Formula; Space group; Theory; Result
Ni2InTe; Pbcm; r2SCAN; "σ_abs/V for a small spherical nanoparticle in water at λ = 400–700 nm 17 μm²/μm³; σ_abs/V for a small spherical nanoparticle in water at λ = 700–1350 nm 5.8 μm²/μm³"
Fe2IrSi; Immm; r2SCAN; "3d orbital population per Fe atom (occupied states) 6.7; E_F-referenced center of mass of the occupied Fe 3d partial DOS -2.79 eV; 5d orbital population per Ir atom (occupied states) 8.1; E_F-referenced center of mass of the occupied Ir 5d partial DOS -3.90 eV; 3p orbital population per Si atom (occupied states) 3.0; E_F-referenced center of mass of the occupied Si 3p partial DOS -5.35 eV"
AlPd5Ta; P4/mmm; r2SCAN; resistivity–mean free path product along the worst axis 53.4 ×10⁻¹⁶ Ω m²
SrAgCrSe3; P21/m; r2SCAN; CBM effective mass 1.40 m0
LaCuOSe; P4/nmm; r²SCAN shifted to the HSE06 gap; "computed absorption onset relative to the band gap 0.13 eV; energy at which direct absorption first reaches 10 per micrometre 3.35 eV; coefficient of direct absorption for 589 nm light 0.00 per μm; η_max of an ideal 0.5 μm thick solar cell (direct transitions only) 6.5 %"
C13H10BrNO2; P-1; r²SCAN+rVV10; "stiffness coefficient c24 -8.2 GPa; stiffness coefficient c25 -0.2 GPa; stiffness coefficient c26 1.2 GPa; stiffness coefficient c34 -0.5 GPa; stiffness coefficient c35 -0.9 GPa; stiffness coefficient c36 0.1 GPa"
As4Mg2Ra3; C2/m; r²SCAN+rVV10; "closest As–As contact distance 2.51 Å; nearest-neighbour bond length d(Mg–As) 2.66 Å; nearest-neighbour bond length d(Ra–As) 3.35 Å"
PdPtTi2; P4/mmm; r2SCAN; enthalpy of formation -0.77 eV atom⁻¹
N6TiZr5; C2/m; r2SCAN; resistivity–mean free path product along the worst axis 7.96 ×10⁻¹⁶ Ω m²
ordered Sr0.2Ca0.8O; C2/m; r2SCAN; "stiffness coefficient c11 208 GPa; stiffness coefficient c12 62.6 GPa; stiffness coefficient c13 61.2 GPa; stiffness coefficient c22 209 GPa; stiffness coefficient c23 58.6 GPa; stiffness coefficient c33 210 GPa"
Y6SbAs3Se2; C2/m; r²SCAN+rVV10; "nearest-neighbour bond length d(Y–As) 2.84 Å; nearest-neighbour bond length d(Y–Se) 2.94 Å; nearest-neighbour bond length d(Y–Sb) 3.00 Å"
Ba4Nb3O10; I4/mmm; r2SCAN; DOS at the Fermi level 0.26 per eV per atom
γ-barium pentafluoroaluminate; P2_1; r2SCAN; "stiffness coefficient c44 30.2 GPa; stiffness coefficient c55 24.9 GPa; stiffness coefficient c66 21.6 GPa; stiffness coefficient c15 0.1 GPa; stiffness coefficient c25 -0.3 GPa; stiffness coefficient c35 1.8 GPa"
C10H4O2S4; P-1; r²SCAN+rVV10; "nearest-neighbour bond length d(C–H) 1.08 Å; nearest-neighbour bond length d(C–O) 1.23 Å; closest C–C contact distance 1.37 Å; nearest-neighbour bond length d(C–S) 1.75 Å; closest S–S contact distance 2.04 Å"
Hf3S; Cmcm; r2SCAN; density 12.5 g/cm3
BaYCuS3; Cmcm; r2SCAN; "E above hull 0.0 meV/atom; E_coh per atom 5.14 eV atom⁻¹; density 4.61 g/cm3"